Simulation summary

beryllium monoxide (Pnma) (compare: structure) was studied in RPBE against the same structure relaxed again, where its RPBE energy relative to the lower-energy structure reported for its trial equals 41 meV atom⁻¹.